DFT results

[HISS] one hydrogen atom at an oxygen vacancy site in amorphous InGaZnO4 with a low density of 5.53 g/cm³, mean over sites (remark: a learned potential made the glass; not checked against measurements): ΔE per H for filling the vacancy from H2(g), q = 0 (empty) → +1 (filled), EF = E_CBM (negative = favorable) = -0.02 eV, ΔE per H for filling the vacancy from H2(g), q = +2 (empty) → +1 (filled), EF = E_CBM (negative = favorable) = -1.07 eV
[r2SCAN+rVV10] amorphous SiO2 film surface with an areal OH density of 4.1/nm², reaction [C4H10O3P]* + Mo(PhEt)2 → [C4H10O3P]Mo(PhEt)* + PhEt (Mo(PhEt)2 = bis(ethylbenzene)molybdenum) at a full inhibitor layer of butylphosphonic acid (bound by BuPO3H2 + OH* → PC4H10O3* + H2O; 3.4 per nm²), less one molecule per cell,, 1.45 nm² cell (remark: not checked against measurements; one patch of a glass that a learned potential made; the slab has a lower form): net reaction energy with reactants and products at infinite separation = 2.52 eV